Calculated properties

Q: What does DFT (r2SCAN) give for a recoiling W atom in WS2 (2H polytype, bonded to 6 S, 150-atom cell at 0 K, at r2SCAN+rVV10's lattice, kicked about 3° off the line of one of its bonds, away from that neighbour, 42° from pointing at a bonded neighbour, 47° from the c axis, on a line that passes 1.3 Å from the S atom 3.8 Å ahead, one trajectory after a recoil of 20.6 eV) (remark: not checked against measurements)?
A: The E_stored (relaxed defect configuration) is 9.55 eV.

Task: estimate the HSE06 on r2SCAN geometries result for a recoiling Te atom in Sb2Te3 (tetradymite structure, bonded to 6 Sb, 140-atom cell at 0 K, at r2SCAN+rVV10's lattice, kicked along [-0.35 1 -0.65 0.03], 36° from pointing at a bonded neighbour, on a line that passes 0.9 Å from the Te atom 4.2 Å ahead, one trajectory after a recoil of 10.9 eV) (remark: not checked against measurements).
Answer: E_stored (relaxed defect configuration) 0.97 eV

Q: What does r2SCAN molecular dynamics give for a knocked-on fluorine atom in aluminium fluoride (α-AlF₃, 2-fold coordinated by Al, 176-atom supercell at 0 K, recoil along [0.76 0.24 -1 0.91], 28° from the nearest bond direction, impact parameter 0.7 Å to the F atom 5.0 Å ahead) (remark: not checked against measurements)?
A: The excess energy of the relaxed damaged cell over the undamaged cell following a recoil of 46.9 eV is 5.55 eV and the excess energy of the relaxed damaged cell over the undamaged cell following a recoil of 51.4 eV is 5.65 eV.

Task: estimate the PBEsol on r2SCAN geometries result for a knocked-on gallium atom in ordered In₀.₅Ga₀.₅As (CuAu-ordered zinc blende, PKA bonded to 4 As, 144-atom supercell, 0 K, recoil ≈3° off [-1-1-1], 68° from the nearest bond direction, impact parameter 2.2 Å to the In atom 3.5 Å ahead, single trajectory at E_PKA = 7.57 eV) (remark: not checked against measurements).
Answer: E_stored (relaxed defect configuration) 3.92 eV

Task: estimate the r2SCAN molecular dynamics result for a knocked-on boron atom in boron nitride (hexagonal BN structure, bonded to 3 N, 192-atom cell at 0 K, at r2SCAN+rVV10's lattice, kicked about 3° off [10-10], 59° from pointing at a bonded neighbour, on a line that passes 0.1 Å from the N atom 2.9 Å ahead) (remark: not checked against measurements).
Answer: excess energy of the relaxed damaged cell over the undamaged cell following a recoil of 67.5 eV 9.34 eV and excess energy of the relaxed damaged cell over the undamaged cell following a recoil of 74 eV 17.59 eV

Q: What does RPBE on r2SCAN geometries give for a knocked-on silicon atom in disilicon dinitride oxide (sinoite, axes c < b < a, struck atom with 3 N and 1 O bonds, 200-atom supercell at 0 K, kick tilted about 3° from [100], 59° from aiming at a bonded neighbour, straight-line impact parameter 1.5 Å relative to the N atom 0.9 Å ahead, single MD run after a 51.4 eV kick) (remark: not checked against measurements; run without spin, though a magnetic state lies lower)?
A: The E_stored (relaxed defect configuration) is 17.86 eV.

Task: estimate the HSE06 on r2SCAN geometries result for a knocked-on tungsten atom in tungsten diselenide (2H polytype, 6-fold Se-coordinated, 150-atom supercell at 0 K, r2SCAN+rVV10 lattice constants, recoil ~3° off a bond axis, pointing away from that neighbour, 42° from the nearest bond direction, 47° from the c axis, impact parameter 1.4 Å to the Se atom 3.9 Å ahead, single trajectory at a 24.8 eV recoil) (remark: not checked against measurements; run without spin, though a magnetic state lies lower).
Answer: E_stored (relaxed defect configuration) 10.48 eV

Q: What does HSE06 on r2SCAN geometries give for a recoiling Al atom in AlN (P63mc) (wurtzite structure, bonded to 4 N, 192-atom cell at 0 K, kicked along [-0.73 1 -0.27 -0.28], 43° from pointing at a bonded neighbour, on a line that passes 1.0 Å from the N atom 3.5 Å ahead, one trajectory after a recoil of 88.7 eV) (remark: not checked against measurements)?
A: The E_stored (relaxed defect configuration) is 7.45 eV.

Task: estimate the r2SCAN molecular dynamics result for a recoiling C atom in SiC (P63mc) (4H polytype, on one of the polytype's inequivalent sites, bonded to 4 Si, 192-atom cell at 0 K, kicked about 3° off [10-10], 59° from pointing at a bonded neighbour, on a line that passes 0.7 Å from the Si atom 3.5 Å ahead) (remark: not checked against measurements; run without spin, though a magnetic state lies lower).
Answer: excess energy of the relaxed damaged cell over the undamaged cell following a recoil of 32.6 eV 11.71 eV